Calculated properties

When the band of the rock of CH3 bonded to Si (the highest in wavenumber of 3 such; 3 modes per cell) at the reacting site after the step SiMe3(NMe2) → SiMe3* + NMe2* on bare α-quartz SiO2(0001), closed by siloxane bridges (1.4 nm² cell) is calculated with PBEsol (remark: not checked against measurements; the product may have lower forms), the IR band intensity per simulation cell (electric field along the surface normal) is 73 km/mol.